Computed values

We ran r2SCAN+rVV10 on Ba4AlSb4 [P4_2/nmc, no. 137] and found that its states at Fermi level with spin-orbit coupling is 0.57 per eV per atom. When Hf2Ti4Al3C3 [C2/c] is calculated with r2SCAN meta-GGA, the states at Fermi level with spin-orbit coupling is 0.35 per eV per atom and the cohesive energy with spin-orbit coupling is 6.16 eV/atom. When ThAu2 [P6/mmm] is calculated with r2SCAN meta-GGA, the states at Fermi level with spin-orbit coupling is 0.52 per eV per atom. When HfMn2Co9 [R-3m, no. 166] is calculated with r2SCAN meta-GGA, the states at Fermi level with spin-orbit coupling is 0.87 per eV per atom and the cohesive energy with spin-orbit coupling is 4.61 eV/atom. We ran r2SCAN meta-GGA on Hf3Ti4As4 [Immm, no. 71] and found that its states at Fermi level with spin-orbit coupling is 0.49 per eV per atom. We ran r2SCAN meta-GGA on Y2Ir4GeSi3 [P-4m2] and found that its states at Fermi level with spin-orbit coupling is 0.45 per eV per atom. We ran r2SCAN+rVV10 on TaHSe [P-3m1, no. 164] and found that its states at Fermi level with spin-orbit coupling is 0.16 per eV per atom. When La8AgSn2 [C2/m] is calculated with r2SCAN meta-GGA, the states at Fermi level with spin-orbit coupling is 1.04 per eV per atom. We ran r2SCAN meta-GGA on CeHf2N4 [Cmcm, no. 63] and found that its states at Fermi level with spin-orbit coupling is 0.013 per eV per atom. When RhIn6Sb2 [P-62m] is calculated with r2SCAN+rVV10, the states at Fermi level with spin-orbit coupling is 0.35 per eV per atom. We ran r2SCAN meta-GGA on Sr3Au2Al9 [Immm, no. 71] and found that its states at Fermi level with spin-orbit coupling is 0.35 per eV per atom. We ran r2SCAN meta-GGA on Ba5SnGe2 [I4/mcm, no. 140] and found that its states at Fermi level with spin-orbit coupling is 0.24 per eV per atom. When Pd4Pt5Ga4 [I4/m, no. 87] is calculated with r2SCAN meta-GGA, the states at Fermi level with spin-orbit coupling is 0.36 per eV per atom. When Sr2MgAu4Ga3 [P-4m2, no. 115] is calculated with r2SCAN meta-GGA, the states at Fermi level with spin-orbit coupling is 0.49 per eV per atom. When Zr2Au4Al3 [Cmce] is calculated with r2SCAN meta-GGA, the states at Fermi level with spin-orbit coupling is 0.52 per eV per atom. We ran r2SCAN meta-GGA on Mg6PdAu [I4/mmm, no. 139] and found that its states at Fermi level with spin-orbit coupling is 0.28 per eV per atom. When Ti5CuBi3 [P6_3/mcm, no. 193] is calculated with r2SCAN meta-GGA, the states at Fermi level with spin-orbit coupling is 0.56 per eV per atom. When Tm5Ir3 [P6_3/mcm, no. 193] is calculated with r2SCAN meta-GGA, the states at Fermi level with spin-orbit coupling is 0.52 per eV per atom. When CsCl-type CaHg [Pm-3m] is calculated with r2SCAN meta-GGA, the states at Fermi level with spin-orbit coupling is 0.57 per eV per atom. We ran r2SCAN meta-GGA on MnAu5Al2 [Pbam, no. 55] and found that its states at Fermi level with spin-orbit coupling is 0.23 per eV per atom. We ran r2SCAN meta-GGA on Hf4C2BiS [P-6m2, no. 187] and found that its states at Fermi level with spin-orbit coupling is 0.30 per eV per atom. When La9ScSn2 [P4/mmm] is calculated with r2SCAN meta-GGA, the states at Fermi level with spin-orbit coupling is 1.09 per eV per atom. We ran r2SCAN+rVV10 on Sc2BiTe [Pbcm, no. 57] and found that its states at Fermi level with spin-orbit coupling is 0.51 per eV per atom. We ran r2SCAN meta-GGA on USc2C3 [Immm, no. 71] and found that its states at Fermi level with spin-orbit coupling is 0.17 per eV per atom. When Ca4YPt5 [P4/mmm] is calculated with r2SCAN meta-GGA, the states at Fermi level with spin-orbit coupling is 0.25 per eV per atom and the cohesive energy with spin-orbit coupling is 4.77 eV/atom. When SrAuAl3 [I4mm, no. 107] is calculated with r2SCAN meta-GGA, the states at Fermi level with spin-orbit coupling is 0.36 per eV per atom. When Ba3Au4Si4 [C2/m, no. 12] is calculated with r2SCAN meta-GGA, the states at Fermi level with spin-orbit coupling is 0.49 per eV per atom. We ran r2SCAN meta-GGA on Ta4Nb3Pd [P4/mmm, no. 123] and found that its states at Fermi level with spin-orbit coupling is 0.97 per eV per atom. When SrAcPd2 [Amm2, no. 38] is calculated with r2SCAN meta-GGA, the states at Fermi level with spin-orbit coupling is 0.52 per eV per atom. When PaSnN [P4/nmm, no. 129] is calculated with r2SCAN meta-GGA, the states at Fermi level with spin-orbit coupling is 0.86 per eV per atom. When Ta3Se2S4 [P3m1, no. 156] is calculated with r2SCAN+rVV10, the states at Fermi level with spin-orbit coupling is 0.51 per eV per atom. When Ba2RhPd3Sn4 [P-4m2, no. 115] is calculated with r2SCAN meta-GGA, the states at Fermi level with spin-orbit coupling is 0.57 per eV per atom.